Computed values

Crystal  Symmetry  Functional  ΔH$_{mix}$ from the R$\bar{3}$ end members Ge and Si [meV per atom]
Ge1 Si1  P1  GFN1-xTB (tight binding)  -71.56